Calculated properties

MoAl4 (Cm), Cd substituting for Mo (10-fold site), 1 in 6 by PBEsol -> electronic DOS in a window of about ±0.4 eV centered on the Fermi energy 0.321 states/eV per atom
MgIrZn2 (Fmmm) by r2SCAN -> electronic DOS in a window of about ±0.4 eV centered on the Fermi energy 0.327 states/eV per atom
HfTiV10 (C2/m) by PBEsol -> electronic DOS in a window of about ±0.4 eV centered on the Fermi energy 1.605 states/eV per atom, highest Gamma-point phonon wavenumber of the calculated cell 262.2 cm^-1
Sr3Au9Ag2 (C2/m) by MS-B86bl -> electronic DOS in a window of about ±0.4 eV centered on the Fermi energy 0.286 states/eV per atom